Calculated properties

[PBE+D3(BJ)] ε-InSe: V/N = 29.3 Å^3/atom